Compound, Symmetry, Case, Theory, N(E) within ~0.2 eV of E_F [states/eV per atom]
Ba3Al3SiGe2, No. 155, -, GGA-PBEsol, 0.557
WCu intermetallic, No. 129, "(100) facet, 6.4 Å thick layer", GGA-PBEsol, 0.602
rocksalt yttrium antimonide, -, -, DFT-LDA, 0.147
YVS6, Pm, -, rev-vdW-DF2, 0.306
NiCu5 intermetallic, No. 12, "(110) facet, 9.8 Å thick layer", GGA-PBE, 0.384
Ni2AuIn2 intermetallic, No. 156, -, r2SCAN meta-GGA, 0.493
TaMoSe4, Cm, -, DFT-LDA, 0.581
Si2CGe, No. 160, -, PBE+D3(BJ), 0.189